Computed values

Calculations on C2Ta2WZr (P3m1) with r²SCAN yield a formation energy from the elements of -0.6 eV atom⁻¹.

With rVV10, we obtain for HfI6Li2 (P-31m) a C13 of 6.67 GPa, a C33 of 28.15 GPa, a C44 of 5.87 GPa and a Poisson's ratio from the Hill-averaged bulk and shear moduli of 0.265.

With r²SCAN, we obtain for Ag2GeO3 (silver metagermanate) (P212121) an atomic volume of 14 Å^3/atom.

With rVV10, we obtain for As4O2S2SeTe (Cm) a harmonic average of the effective mass of holes over crystal directions of 0.540 mₑ.

With r²SCAN, we obtain for Pd5Ag3 (Cmmm) (-0.8% uniaxial strain along [010]) an atomic volume of 16 Å^3/atom.

With DSH, we obtain for BrLi10N3 (P-6m2) a calculated Eg of 3.2 eV.

Calculations on NbRu2Al (Fm-3m) with PBEsol+DMFT yield a maximum PM-phase persistent d-shell moment of 0.041 μB and a maximum instantaneous local moment of a d shell of 1.649 μB.

Calculations on Tl2WO4 (thallium(I) tungstate) (I-42m) with r²SCAN yield an atomic volume of 27 Å^3/atom.

With rVV10, we obtain for AuPS2 (Cm) (+2.4% uniaxial strain along [001], other dimensions held) a calculated Eg of 0.3 eV.

Calculations on GeTe8V4 (F-43m) with r²SCAN yield a calculated Eg of 0.0 eV.

Calculations on Ca2CdO6Se (R-3) with PBEsol (remark: without LO-TO splitting) yield a top zone-centre optical mode of 682 cm⁻¹.

Calculations on GeLa2SnZn2 (P-6m2) with PET-OMat-S (machine-learned potential) yield a Voigt–Reuss–Hill shear modulus of 44.02 GPa, a Young's modulus (Voigt–Reuss–Hill average) of 107.2 GPa, a C11 of 132.9 GPa, a C12 of 37.76 GPa, a C13 of 39.30 GPa and a C33 of 84.02 GPa.

Calculations on Ti6Si2C (P-62m) with r²SCAN yield a density of 4.654 g/cm3, an average nearest-neighbor distance ⟨dNN⟩ of 2.465 Å, a unit-cell parameter a of 6.710 Å, a lattice constant c of 3.252 Å and a mean distance d_avg of the 9 nearest atoms from the Si site of 2.620 Å.

With HSE06, we obtain for MgSn3 (I4/mmm) a calculated Eg of 0.0 eV.

Calculations on PbSe2Sn (Pmmn) with PET-OMat-S (machine-learned potential) yield an atomic volume of 29 Å^3/atom.

With r²SCAN, we obtain for Cd2GeSe4 (I-42m) a lowest zone-centre optic mode frequency (negative when imaginary) of 51.52 cm⁻¹, a mean electronic dielectric constant ε∞ of 6.142 and a n_avg (long-wavelength limit, mean over directions) of 2.478.